Calculated properties

Compound; Case; Functional; Remark; Result
surface reaction H2(ads) + O(ads) → OH(ads) + H(ads) on Ru(0001) bearing 11.8 preadsorbed O per nm²; cell cross-section 1.02 nm^2; harmonic transition-state theory on RPBE//rev-vdW-DF2; a stray imaginary mode, so a lower structure may lie near; "log10 of the forward rate constant in s⁻¹ (200 °C, per site at unit coverages) -2.4; log10 of the forward rate constant in s⁻¹ (300 °C, per site at unit coverages) -0.3; log10 of the forward rate constant in s⁻¹ (400 °C, per site at unit coverages) 1.1"
the reaction Mo(PhMe)2* → Mo(PhMe)* + PhMe* on Mo(110); -; harmonic transition-state theory on r2SCAN+rVV10//rev-vdW-DF2; "the same calculation in rev-vdW-DF2 missed its lab check on barriers; the path may rise further; only an estimate, as no saddle converged"; "log10 of the forward rate constant in s⁻¹ (200 °C) 0.1; log10 of the forward rate constant in s⁻¹ (300 °C) 2.1; log10 of the forward rate constant in s⁻¹ (400 °C) 3.5; log10 of the backward rate constant in s⁻¹ (300 °C, per site at unit coverages) -28.9; log10 of the reaction probability per collision from the gas (300 °C) 0.0"